DFT results

At the r2SCAN+rVV10 level, elpasolite Cs₂NaLuCl₆ shows an electron effective mass of 1.40 m₀.
According to r2SCAN+U, Co₂Fe₃P₆TeO₂₄ (P1) has an electron effective mass of 2.20 m₀.
According to r2SCAN+rVV10, CsTlB₂Cl₈ (R-3) has an electron effective mass of 1.10 m₀.
According to r2SCAN+rVV10, Tl₂AgBrCl₃ (Amm2) has an electron effective mass of 4.30 m₀.